{"formula": "Si(100)-(2×1), with one H on each dimer atom", "case": "etch step (*O)(*Si)(*SiH)SiF + HF(g) → (*Si)(*SiH)SiF2···*OH (HF adding across the Si-O back bond; O inserted in one of its back bonds), 1.18 nm² cell", "xc": "r2SCAN+rVV10", "remark": "this method missed its lab check on barriers", "intrinsic activation barrier (referenced to the adsorbed reactants) [eV]": 1.11, "ΔE‡ measured from the separated reactants [eV]": 0.70, "activation energy of the reverse reaction [eV]": 0.35}
{"formula": "hydroxylated (101) surface of α-cristobalite SiO₂, 4.9 OH nm⁻², all single silanols", "case": "reaction O-Hf(OMe)3* + H → O-Hf(OMe)2* + MeOH (ligand's removal by a hydrogen atom; following O-H* + Hf(OMe)4 → O-Hf(OMe)3* + MeOH; the grafted Hf is bonded to one O and one OH of the surface), 1.63 nm² simulation cell", "xc": "RPBE//r2SCAN+rVV10", "remark": "not checked against measurements", "transition-state energy relative to the adsorbed state [eV]": 0.44, "apparent barrier referenced to separated reactants [eV]": 0.44, "reverse barrier height with respect to the products in their adsorbed state [eV]": 0.15, "overall kinetic barrier for reaction and desorption (largest cumulative climb between any state and a later one) [eV]": 0.44}